First-principles data

[In(C2H8N2)2(H2O)2]³⁺(aq) + C2H8N2(aq) ⇌ [In(C2H8N2)3]³⁺(aq) + 2 H2O, ligand, in any protonation state: ethylenediamine; ωB97M-V/C-PCM//B3LYP-D4 with no outer waters (remark: the same calculation in ωB97M-V/SMD missed its lab check); log K for binding at 25 °C 17.5
aqueous equilibrium [Zn(H2PO4)2(H2O)3] + H2PO4⁻ ⇌ [Zn(H2PO4)3(H2O)3]⁻, ligand, in any protonation state: phosphate; r2SCAN-D4/SMD//B3LYP-D4 with no outer waters (remark: the same calculation in ωB97M-V/SMD missed its lab check; the method's mean absolute error on like measurements is 10.1 log units); log K for binding at 25 °C 4.6